Calculations on a neutral In vacancy (site 1 of 2) in NaIn2BiI6 in R3 (30-atom cell) with DFT-r2SCAN yield a net spin magnetization integrated over the cell of 1 μB and a largest local magnetic moment (spin contribution) of 0.345 μB.